First-principles data

Within r2SCAN meta-GGA, body-centered cubic tin is found to have a Sn 5s contribution to N(E_F) in states per eV per Sn atom of 0.073 and a Sn 5p contribution to N(E_F) in states per eV per Sn atom of 0.46.
PrPdI in P-3m1, No. 164 was studied in r2SCAN+rVV10, where its nearest-neighbour spacing d(Pd–Pd) equals 2.62 angstrom, its shortest Pr–Pd bond length equals 2.98 angstrom and its shortest Pr–I bond length equals 3.30 angstrom.